Cd₅Fe₈Ga₆Mn₂S₂₈ in P1
functional: r²SCAN
spontaneous magnetization: 0.00 T
energy of the lowest non-ferromagnetic order relative to the ferromagnetic state: -444 meV per magnetic atom

Hf5Fe2Cu in P3m1
functional: r²SCAN
remark: the magnetic order is undecided
spontaneous magnetization: 0.29 T
energy of the lowest non-ferromagnetic order relative to the ferromagnetic state: 0.0 meV per magnetic atom

IrO₅Sr₃ in Immm
functional: r²SCAN
spontaneous magnetization: 0.00 T
energy of the lowest non-ferromagnetic order relative to the ferromagnetic state: -27 meV per magnetic atom

Bi₃CuSn₂ in P-3
functional: r2SCAN+rVV10
spontaneous magnetization: 0.01 T
abs(P(E_F)): 3 %
energy of the lowest non-ferromagnetic order relative to the ferromagnetic state: 10 meV per magnetic atom

Ba₂IrMgO₆ in Fm-3m
functional: r²SCAN
spontaneous magnetization: 0.00 T

full-Heusler MnRh₂Sn
functional: r²SCAN
spontaneous magnetization: 0.96 T
abs(P(E_F)): 64 %
energy of the lowest non-ferromagnetic order relative to the ferromagnetic state: 60 meV per magnetic atom
expt.: saturation moment per atom 0.775 μB (L2_1)

GeS₄Ta in P2₁/m
functional: r2SCAN+rVV10
spontaneous magnetization: 0.00 T
abs(P(E_F)): 0.00 %
energy of the lowest non-ferromagnetic order relative to the ferromagnetic state: -28 meV per magnetic atom